crystal, space group, method, density of states at the Fermi level [per eV per atom]
Cu1 Mg4, I4/m, r²SCAN, 0.30